We ran r2SCAN with HSE06's shift on non-crystalline 41.6Al₂O₃–40MgO–18.4B₂O₃ (mol%) (remark: a learned potential made the glass) and found that its calculated Tauc gap is 5.69 eV and its refractive index at 633 nm is 1.621.
We ran r2SCAN with HSE06's shift on non-crystalline 65ZrO₂–16La₂O₃–6.7Ta₂O₅–12.3HfO₂ (mol%) (remark: a learned potential made the glass) and found that its calculated Tauc gap is 5.12 eV and its refractive index at 633 nm is 2.125.
When non-crystalline 55HfO₂–45SiO₂ (mol%) is calculated with r²SCAN (remark: a learned potential made the glass), the static dielectric constant is 9.88.
We ran r2SCAN with HSE06's shift on non-crystalline Ge₄₉Se₂₂S₁₈Te₁₁ (remark: a learned potential made the glass; this method failed a lab check: Tauc gap, between like materials) and found that its calculated Tauc gap is 0.856 eV.
When non-crystalline 28TiO₂–25SiO₂–25ZrO₂–22GeO₂ (mol%) is calculated with r²SCAN (remark: a learned potential made the glass), the static dielectric constant is 11.6.
We ran r2SCAN+rVV10 on amorphous Si51Al49 oxynitride with 31% N (remark: a learned potential made the glass) and found that its density is 2.917 g/cm³, its Young's modulus is 157 GPa, its mean coordination of the cations is 4.19, its mean bond length is 1.758 Å and its formation energy is -2.41 eV/atom.
When amorphous Si75Zr25 oxynitride with 14% N is calculated with r2SCAN with HSE06's shift (remark: a learned potential made the glass), the calculated Tauc gap is 4.50 eV and the refractive index at 633 nm is 1.721.
We ran r²SCAN on non-crystalline Ge₂₃Sb₁₈Se₄₁Te₁₈ (remark: a learned potential made the glass) and found that its static dielectric constant is 22.4.
We ran r2SCAN+rVV10 on non-crystalline 37In₂O₃–41.1SnO₂–21.9ZnO (mol%) (remark: a learned potential made the glass) and found that its density is 6.615 g/cm³, its Young's modulus is 114 GPa, its mean coordination of the cations is 5.53, its mean bond length is 2.109 Å and its formation energy is -1.75 eV/atom.
We ran HSE06 on amorphous Ge38Ga9Se33.4Te19.6 (remark: a learned potential made the glass) and found that its calculated gap without tail states is 1.60 eV.
When a-Ni₅₂Fe₂₅B₂₃ is calculated with r²SCAN (remark: a learned potential made the glass), the density is 7.950 g/cm³, the mean coordination is 11.9, the mean bond length is 2.396 Å and the formation energy is -0.0659 eV/atom.
We ran r²SCAN on non-crystalline 43.9Ta₂O₅–56.1SiO₂ (mol%) (remark: a learned potential made the glass) and found that its static dielectric constant is 10.2.
We ran r²SCAN on a-Co₇₀P₁₇Zr₁₃ (remark: a learned potential made the glass) and found that its density is 7.875 g/cm³, its mean coordination is 12.0, its mean bond length is 2.591 Å and its formation energy is -0.260 eV/atom.
When amorphous Zr82Sc18 oxide is calculated with r2SCAN+rVV10 (remark: a learned potential made the glass), the density is 5.270 g/cm³, the Young's modulus is 143 GPa, the mean coordination of the cations is 6.51, the mean bond length is 2.131 Å and the formation energy is -3.69 eV/atom.
We ran r2SCAN with HSE06's shift on non-crystalline 66ZrO₂–34HfO₂ (mol%) (remark: a learned potential made the glass) and found that its calculated Tauc gap is 5.13 eV and its refractive index at 633 nm is 2.175.
When a-Co₇₅B₂₀Ni₅ is calculated with r²SCAN (remark: a learned potential made the glass), the density is 8.376 g/cm³, the mean coordination is 12.2, the mean bond length is 2.402 Å and the formation energy is 0.0332 eV/atom.